Calculated properties

| Formula | System | Theory | Remark | Overall energy of reaction per atom etched [eV] |
|---|---|---|---|---|
| amorphous Al2O3 with 7.2 F per nm² | reaction Al* + 3 F* + HI(g) → Al vacancy + AlF2I(g) + HF(g) at a top Al atom (originally bonded to 2 O and 2 F), 1.11 nm² cell | RPBE//r2SCAN+rVV10 | r2SCAN+rVV10 missed its lab check on which materials etch; one patch of a glass that a learned potential made; the surface is metastable, as it has a lower form | 2.03 |